Simulation summary

When a neutral Co-on-Ni antisite in TaCo2Ni (space group P4/mmm) (32-atom cell) is calculated with DFT-r2SCAN, the D(E) averaged from about 0.4 eV below to about 0.4 eV above EF is 0.361 states/eV per atom, the spin polarization near the Fermi level is -66.65 %, the cell spin magnetic moment is 7.934 μB and the maximum local spin moment is 0.691 μB.

When Ni₈Au₃ intermetallic (space group C2/m) is calculated with DFT-PBEsol, the D(E) averaged from about 0.4 eV below to about 0.4 eV above EF is 1.462 states/eV per atom, the spin polarization near the Fermi level is -55.06 % and the maximum local spin moment is 0.631 μB.

We ran SOGGA on a ruthenium-for-cobalt substitution (site 2 of 3) in RhCo₇ intermetallic (space group P6̄m2) (1 in 21) and found that its D(E) averaged from about 0.4 eV below to about 0.4 eV above EF is 1.175 states/eV per atom, its spin polarization near the Fermi level is -19.13 %, its cell spin magnetic moment is 32.34 μB and its maximum local spin moment is 1.689 μB.

We ran HISS on Ti₅TaAl₆ intermetallic (space group Cmmm) and found that its D(E) averaged from about 0.4 eV below to about 0.4 eV above EF is 0.451 states/eV per atom.

When BaPt2CuAu2 (space group Cccm) is calculated with DFT-PBEsol, the D(E) averaged from about 0.4 eV below to about 0.4 eV above EF is 0.415 states/eV per atom, the G_Hill is 45.31 GPa, the Hill-averaged Young's modulus is 121.4 GPa, the maximum zone-centre phonon frequency ω_max of the modelled cell is 210.1 cm⁻¹, the enthalpy of mixing ΔH_mix from the P6/mmm end members BaPt₂Au₃ and BaPt₂Cu₃ is -11.45 meV per atom and the Poisson's ratio νH in the Hill approximation is 0.339.

When CaMg4Ge3 (space group P4/mmm) is calculated with DFT-r2SCAN, the D(E) averaged from about 0.4 eV below to about 0.4 eV above EF is 0.155 states/eV per atom.

We ran DFT-r2SCAN on a fluorine-for-nitrogen substitution in δ′-niobium nitride (space group P6₃/mmc) (12.5% F) and found that its D(E) averaged from about 0.4 eV below to about 0.4 eV above EF is 0.323 states/eV per atom.

When strontium gold phosphide (SrAuP) (space group I4̄m2) is calculated with DFT-HSE06, the D(E) averaged from about 0.4 eV below to about 0.4 eV above EF is 0.114 states/eV per atom.

We ran DFT-HSE06 on a neutral antimony interstitial in lanthanum rhodium antimonide (LaRhSb₂) (space group C2/m) (32-atom cell) and found that its D(E) averaged from about 0.4 eV below to about 0.4 eV above EF is 0.377 states/eV per atom.

When neutral antisite ruthenium on the manganese sublattice (site 2 of 4) in NbMn₈Ru₃ intermetallic (space group P3m1) (36-atom cell) is calculated with AM05, the D(E) averaged from about 0.4 eV below to about 0.4 eV above EF is 1.160 states/eV per atom.

When a manganese-for-copper substitution in Sr₃Au₄Cu₂ intermetallic (space group C2/m) (1 in 6) is calculated with DFT-r2SCAN, the D(E) averaged from about 0.4 eV below to about 0.4 eV above EF is 0.409 states/eV per atom, the spin polarization near the Fermi level is -6.71 %, the cell spin magnetic moment is 4.421 μB and the maximum local spin moment is 4.316 μB.

When Sb substituting for Bi in Ga3Bi (space group P63/mmc) (1 in 6) is calculated with rMS-RPBEl (remark: doubtful), the D(E) averaged from about 0.4 eV below to about 0.4 eV above EF is 0.416 states/eV per atom.

When a neutral missing vanadium atom in NbVW₂ intermetallic (space group F4̄3m) (32-atom cell) is calculated with DFT-HSE06, the D(E) averaged from about 0.4 eV below to about 0.4 eV above EF is 0.674 states/eV per atom.

We ran DFT-PBEsol on neutral antisite cobalt on the gallium sublattice in SrCo₂Ga₂ intermetallic (space group I4/mmm) (25-atom cell) and found that its D(E) averaged from about 0.4 eV below to about 0.4 eV above EF is 0.784 states/eV per atom, its spin polarization near the Fermi level is -20.45 %, its cell spin magnetic moment is 3.618 μB and its maximum local spin moment is 1.556 μB.

When indium tin bismuth antimonide (In₄Sn₄Bi₃Sb) (space group P4̄3m) is calculated with r²SCAN+D3(BJ) (remark: doubtful), the D(E) averaged from about 0.4 eV below to about 0.4 eV above EF is 0.311 states/eV per atom.

When a gold-for-ruthenium substitution in ruthenium dinitride (RuN₂) (space group Pnnm) (1 in 8) is calculated with optPBE-vdW, the D(E) averaged from about 0.4 eV below to about 0.4 eV above EF is 0.413 states/eV per atom.

We ran DFT-HSE06 on silver gallium selenide (AgGaSe₂) (space group C2/m) and found that its D(E) averaged from about 0.4 eV below to about 0.4 eV above EF is 0.215 states/eV per atom.

When an indium-for-gallium substitution in SrAu₂ZnGa intermetallic (space group I4̄m2) (1 in 5) is calculated with DFT-HSE06, the D(E) averaged from about 0.4 eV below to about 0.4 eV above EF is 0.410 states/eV per atom.

When a magnesium-for-copper substitution (site 1 of 2) in Cu₃SbS₄ (space group Pmn2₁) (1 in 12) is calculated with DFT-PBEsol, the D(E) averaged from about 0.4 eV below to about 0.4 eV above EF is 0.367 states/eV per atom.

We ran MS-B86bl on T′-phase lanthanum cuprate and found that its D(E) averaged from about 0.4 eV below to about 0.4 eV above EF is 0.125 states/eV per atom.

When a boron-for-oxygen substitution (site 2 of 2) in barium iridium oxide (Ba₂Ir₃O₉) (space group I23) (1 in 18) is calculated with DFT (LDA), the D(E) averaged from about 0.4 eV below to about 0.4 eV above EF is 0.553 states/eV per atom.

We ran DFT-HSE06 on a cadmium-for-silver substitution in CaMgAgGa intermetallic (space group F4̄3m) (1 in 8) and found that its D(E) averaged from about 0.4 eV below to about 0.4 eV above EF is 0.347 states/eV per atom.

When a germanium-for-tin substitution in Ga₂SnBi₂ intermetallic (space group I4/mmm) (1 in 5) is calculated with DFT (LDA), the D(E) averaged from about 0.4 eV below to about 0.4 eV above EF is 0.526 states/eV per atom.

When TaNbNi6 (space group Cmmm) is calculated with DFT-r2SCAN, the D(E) averaged from about 0.4 eV below to about 0.4 eV above EF is 0.451 states/eV per atom and the enthalpy of mixing ΔH_mix from the I4/mmm end members TaNi₃ and NbNi₃ is 0.115 meV per atom.